* cubic cesium antimonide (#225), +1.2% uniaxial strain along [110]: RPBE calculated band-gap energy 1.10 eV; vs observed: unstrained Cs3Sb (DO3, Fm-3m): band gap = 1.6 eV
* ordered BeTe<sub>0.5</sub>Se<sub>0.5</sub> (#115): SCAN calculated band-gap energy 2.22 eV
* Bi<sub>3</sub>SbSe<sub>2</sub>Te<sub>4</sub>, two-dimensional (2D) nanosheet, +0.75% biaxial strain in its plane: GLLB-SC calculated band-gap energy 1.60 eV
* SnF<sub>2</sub>Br<sub>2</sub> (#65), on the lattice of TiF2Br2: HSE06 calculated band-gap energy 2.41 eV
* CdZnS2 (P3m1), +2.4% biaxial strain in the (10-10) plane, other dimensions held: PBE calculated band-gap energy 1.03 eV
* Rb4PdPtC4 (C2/m), +1.5% shear strain between [010] and [100]: PBE calculated band-gap energy 1.28 eV
* indium scandium aluminum nitride In<sub>2</sub>ScAlN<sub>4</sub> (#8): GW (G0W0 from PBEsol) calculated band-gap energy 2.10 eV
* potassium lanthanum titanium selenide KLaTi<sub>2</sub>Se<sub>6</sub> (#123): WC calculated band-gap energy 0.00 eV
* ordered Si<sub>0.5</sub>Sn<sub>0.5</sub> (#6): LDA calculated band-gap energy 0.00 eV
* magnesite (magnesium carbonate), +1.2% uniaxial strain along [11-20]: PBE calculated band-gap energy 4.98 eV
* barium calcium titanium oxide BaCaTi<sub>2</sub>O<sub>6</sub> (#225): B3LYP calculated band-gap energy 3.64 eV
* brookite titanium dioxide: HSEsol calculated band-gap energy 3.81 eV; vs observed: band gap = 3.0 eV (brookite)
* rock-salt AgCl (Fm-3m), +1.5% shear strain between [001] and [110]: HSE06@PBE calculated band-gap energy 2.35 eV; vs observed: unstrained AgCl (Fm-3m): band gap = 3.25 eV (indirect)
* MgZrO3 (R3c): HSEsol calculated band-gap energy 6.37 eV
* ordered Ga<sub>0.5</sub>Al<sub>0.5</sub>N (#6), +2.4% biaxial strain in the (010) plane, other dimensions held: HSE06@PBE calculated band-gap energy 3.78 eV
* S (sulfur) (#154), at 1.5 GPa: GW (G0W0 from PBE) calculated band-gap energy 2.48 eV; vs observed: S (Fddd) at ambient pressure: band gap = 2.6 eV (300 K)
* HfZrSi2O8 (I-4m2): MS2 calculated band-gap energy 5.20 eV
* Fe4Pd2AlBi (R3m): PBE calculated band-gap energy 0.00 eV
* V4AlC3 MAX phase (P63/mmc): PBEsol calculated band-gap energy 0.00 eV
* elpasolite-type Cs<sub>2</sub>AgInF<sub>6</sub>, -1.5% uniaxial strain along [001]: PBEsol calculated band-gap energy 1.82 eV
* fluorite-type barium chloride: HSE06@PBE calculated band-gap energy 6.71 eV
* In2Sb2SeTe5, sheet: HSE06 (remark: doubtful: the step to a band edge, which was taken from another method's bands, may not hold here) calculated band-gap energy 0.00 eV
* GeSi<sub>2</sub>N<sub>4</sub> (#6), +1.5% biaxial strain in the (100) plane, other dimensions held: HSE06@PBE calculated band-gap energy 4.60 eV
* strontium indium niobium oxide Sr<sub>2</sub>InNbO<sub>6</sub> (#225): HSE06@PBE calculated band-gap energy 5.71 eV